[r2SCAN+rVV10] monoclinic bismuth tetroxide (BiO2) (C2/c): mass density = 9.54 g/cm³, energy relative to the most stable decomposition products = -13 meV atom⁻¹, cohesive energy (E_coh) = 3.92 eV atom⁻¹
[optB86b-vdW] 4H-lead diiodide (P6_3mc): mass density = 6.04 g/cm³, energy relative to the most stable decomposition products = -630 meV atom⁻¹; vs measured: PbI2 (2H, P-3m1): density = 6.16 g/cm³